Computed values

- Ge9C (space group Cm, #8): r²SCAN (remark: doubtful: it includes the strain energy of another functional's geometry) ΔHf 0.2 eV per atom